First-principles data

## hexagonal BaAu3Ag2 (space group P6/mmm)
MACE-MPA-0 (machine-learned potential) results
bulk modulus K: 63 GPa

## tetragonal Li2CdSnTe4 (space group I-4)
DFT-PBEsol results
bulk modulus K: 25 GPa

## orthorhombic Nb3Mo3RuIr (space group Pmm2)
DFT-PBEsol results
bulk modulus K: 263 GPa

## tetragonal ScAu4Zn3 (space group P4/mmm)
DFT-PBEsol results
bulk modulus K: 131 GPa

## tetragonal LaTeF (space group P4/nmm)
DFT-r2SCAN results
bulk modulus K: 71 GPa

## orthorhombic WAsO4 (space group Amm2)
DFT-PBEsol results
bulk modulus K: 125 GPa

## cubic HfPdAgZn (space group F-43m)
DFT-PBEsol results
bulk modulus K: 149 GPa

## hexagonal Ca2Zn2SiGa (space group P-6m2)
DFT-PBEsol results
bulk modulus K: 55 GPa

## YAu5As (space group P4/mmm)
MACE-MPA-0 (machine-learned potential) results
bulk modulus K: 80 GPa

## orthorhombic Cd2Zn2SSe3 (space group Amm2)
CAM-B3LYP results
bulk modulus K: 61 GPa

## monoclinic Sn5Se7 (space group C2/m)
DFT-PBEsol results
bulk modulus K: 39 GPa

## monoclinic MgHgTe2 (space group C2/m)
MACE-MPA-0 (machine-learned potential) results
bulk modulus K: 25 GPa

## orthorhombic Al3P2As (space group Pmn21)
PET-OMAD-S (machine-learned potential) results
bulk modulus K: 78 GPa

## cubic CrTiCoSi (space group F-43m)
DFT-r2SCAN results
remark: doubtful: the run may have ended in a false, metastable or unconverged electronic or spin state
bulk modulus K: 164 GPa

## trigonal RuCoPbO6 (space group P312)
MACE-MPA-0 (machine-learned potential) results
bulk modulus K: 72 GPa

## orthorhombic La4BiSbO4 (space group Cmmm)
HISS results
bulk modulus K: 68 GPa